First-principles data

We ran r²SCAN+rVV10 with HSE06 band edges on I4/m Nb4N5(100) on Cmm2 V2MoO8(010) (remark: this method failed a lab check: a barrier's change between two metals on one substrate) and found that its Schottky barrier to the conduction band is -0.14 eV and its Schottky barrier to the valence band is 2.09 eV.
When the interface between Ir (111) and polar orthorhombic hafnia-type ZrO₂ (210) is calculated with r²SCAN+rVV10 with HSE06 band edges, the Schottky barrier to the conduction band is 2.85 eV.
When an a-Hf₀.₇B₀.₃O₁.₅₉N₀.₁₈/GaN gate stack is calculated with r²SCAN with hybrid band edges (remark: a learned potential made the glass; this method failed a lab check: barrier for electrons), the conduction band discontinuity (insulator relative to the semiconductor) is 1.985 eV.
We ran r²SCAN with HSE06 band edges on CoGa on GaAs (110) (remark: this method failed a lab check: a barrier's change between two contacts on one III–V crystal; this method failed a lab check: a barrier's change between two nitrides or other such compounds on Si or Ge) and found that its Schottky barrier to the conduction band is 0.81 eV and its Schottky barrier to the valence band is 0.41 eV. Measurements on CoGa on GaAs find a Schottky barrier for electrons of 0.76 eV (n-type).